Computed values

* Sn2La (Cmcm, #63): r2SCAN+rVV10 shear modulus 29 GPa, Young's modulus 74 GPa
* Aurivillius-phase Nb2Bi2SrO9 (Cmc21, #36): DFT-r2SCAN shear modulus 55 GPa, Young's modulus 131 GPa
* HfTi3N2 (Amm2): DFT-r2SCAN shear modulus 113 GPa, Young's modulus 287 GPa
* RuZr8Y7N16 (P-1, #2): DFT-r2SCAN shear modulus 145 GPa, Young's modulus 355 GPa
* Mo2CaO4 (Pnma, #62): r2SCAN+U shear modulus 72 GPa, Young's modulus 190 GPa
* Bi3LaTe6 (R3m, #160): r2SCAN+rVV10 shear modulus 17 GPa, Young's modulus 44 GPa
* Ni47VGe16 (I4/mmm, #139): DFT-PBEsol shear modulus 97 GPa, Young's modulus 253 GPa
* Ba2MnO4 (I4/mmm): DFT-r2SCAN shear modulus 56 GPa, Young's modulus 144 GPa
* CdGe15Si16S48 (P1): r2SCAN+D4 shear modulus 13 GPa, Young's modulus 32 GPa
* Cu2CdGeTe4 (Pmn21): r2SCAN+rVV10 shear modulus 22 GPa, Young's modulus 59 GPa
* Ni4Cu3Si (I4/mmm): DFT-r2SCAN shear modulus 69 GPa, Young's modulus 186 GPa
* Al12Sc11TlN24 (Pm, #6): DFT-r2SCAN shear modulus 63 GPa, Young's modulus 168 GPa